crystal  space group  system  theory  remark  electron work function [eV]
(110)-oriented tetragonal intermetallic PdAuIn2 surface  P4/mmm  7.0 Å thick  HSE12  doubtful  4.5
tetragonal ruthenium iridium silicide (Ru2IrSi3)  P4/mmm  (110) surface, 10.4 Å thick  HSE06  -  4.8
(001)-oriented perovskite CaCrO3 surface  -  10.5 Å thick  vdW-DF-C09  not the ground state  4.6
(110)-oriented Heusler Co2GaTa surface  -  8.3 Å thick  LDA  -  4.8
Al2As3B  -  (010) film, thickness: approx. 11 Å, indexing: ordered cell, substitution: Sb for outermost As  HSE06  doubtful: this k-mesh is coarse for a metal  3.9
(100)-oriented monoclinic intermetallic Ta3W2Mo surface  P2/m  8.4 Å thick  r2SCAN+SOC  -  3.9
(100)-oriented tetragonal intermetallic TaCo4Ga3 surface  I4/mmm  10.2 Å thick  r²SCAN  -  4.7
hafnium tin platinum sulfide (HfSnPtS6)  -  point defect Bi_Pt in a sheet, 1 of 4 replaced  LDA  doubtful  6.5
orthorhombic platinum nickel phosphide (Pt6Ni5P)  Immm  (001) surface, 11.5 Å thick  PBEsol  -  5.4
(010)-oriented orthorhombic AsMoP surface  Cmc21  11.5 Å thick  r²SCAN  -  4.8
monoclinic magnesium zinc nitride (Mg2ZnN2)  C2/m  (100) surface, 4.6 Å thick  r²SCAN  -  4.1
(11-20)-oriented rhombohedral intermetallic SrMg2Pt surface  R3m  6.9 Å thick  r2SCAN+SOC  -  2.8
Y2Sc2CSb2  I4/mmm  (100) surface, 6.7 Å film  PBEsol  -  3.4
(110)-oriented tetragonal intermetallic TaAu5 surface  P4/mmm  6.2 Å thick  r2SCAN+SOC  -  4.8
(110)-oriented tetragonal intermetallic SrSc4Ni5 surface  P4/mmm  9.0 Å thick  HSE06  -  3.1
(10-10)-oriented hexagonal intermetallic Sc6RuGa2 surface  P-62m  19.8 Å thick  BEEF-vdW  -  3.5
Ga2Al  P4/mmm  (001) surface, 18.4 Å film  PBEsol+SOC  -  4.3
cubic lanthanum rhodium silicide (LaRhSi)  P213  (001) surface, 9.5 Å thick  PBEsol  -  3.3
hexagonal zirconium gallium tin carbide (Zr4GaSnC2)  P-6m2  (11-20) surface, 5.0 Å thick  PBEsol  -  3.4
strontium manganese silicide (SrMnSi)  -  (100) film, thickness: approx. 10 Å, indexing: ordered cell, substitution: Ba for outermost Sr  PBEsol  -  2.7
tetragonal palladium tin germanide (Pd7SnGe2)  I4/mmm  (100) surface, 4.0 Å thick  r2SCAN+SOC  -  4.8
AuAg4In  P3m1  (11-20) surface, 8.9 Å film  HSEsol  -  4.2
(100)-oriented orthorhombic intermetallic TaPt2Ni surface  Pmmn  8.8 Å thick  HSEsol+SOC  -  5.1
(10-10)-oriented hexagonal intermetallic GdPdIn surface  P-62m  6.6 Å thick  BEEF-vdW  -  3.2